DFT results

According to r2SCAN+rVV10, a surface O atom (bonded to 3 Hf; 2.7 Å below the adsorbate-free surface's top heavy atom) beside intact adsorbed Cl2 on bare monoclinic HfO2(001) (coverage 0.95 per nm²) (remark: the surface is metastable, as it has a lower form; partly dissociated, with a bond stretched by over 18%; at best metastable, as a reacted form is lower; a bond of the surface opens) has a min. O-Hf bond distance of 2.02 angstrom and a longest O–Hf bond of 2.22 angstrom.